InSb3Se4TeS, free-standing 2D crystal
functional: HSE06
remark: doubtful: it includes the strain energy of another functional's geometry
energy of mixing from InSb3Se4Te2 and InSb3Se4S2 as such sheets: 24.09 meV/atom